Formula, Space group, Case, Method, Result
tetragonal BaCrO4, I41/amd, "(110) surface, 5.6 Å film", PET-OMAD-S (machine-learned potential), surface energy 0.3 J/m2
tetragonal LaSc2Al3, P4/mmm, "(110) surface, 4.9 Å film", GGA-PBEsol, calculated band gap 0.0 eV
trigonal CsFeGaF6, P312, "(11-20) surface, 10.8 Å film", GGA-PBEsol, largest spin moment on one atom 3.494 μB
D022 VAl3, -, -, MS1, density of states within about 0.4 eV of the Fermi level 0.254 states/eV per atom